Computed values

Ba5Ta2O10 (C2), compare: mixture | GGA-PBE | PBE-optimized volume: 16.87 A^3/atom | formation energy (DFT-PBE): -2.888 eV per atom